crystal & symmetry & case & method & remark & result \\
\hline
2H-tungsten disulphide & P6$_3$/mmc, no. 194 & antimony atom occupying a sulfur lattice site (Sb$_{\mathrm{S}}$), at the chemical-potential limit giving the lowest formation energy, Δμ(Sb) = 0 eV, Δμ(S) = -1.37 eV (elemental references) & r2SCAN+rVV10 with HSE06 band edges + a hydrogenic model with r2SCAN's band mass & not converged with the cell's size; not checked against measurements & formation energy (charge 0, Fermi level at VBM) 1.69 eV \\
Si (elemental silicon) & Fd-3m, no. 227 & ordered alloy with titanium at a site fraction x = 1/16 on the silicon sublattice, charge-neutral Si$_{15}$Ti cell with F-43m symmetry, sheared on the (111) plane in the [11-2] direction, remaining stresses relaxed to zero & r²SCAN & - & relative volume change at 19.2% shear strain -1.5 %; relative volume change at 20.1% shear strain -1.6 %; relative volume change at 20.6% shear strain -1.7 % \\